First-principles data

compound  space group  case  functional  remark  m_h* (harmonic average over directions) [mₑ]
tetragonal Sr₂Ca₂AsBiO  I4mm  -3% biaxial strain in the (110) plane  r2SCAN  doubtful  0.356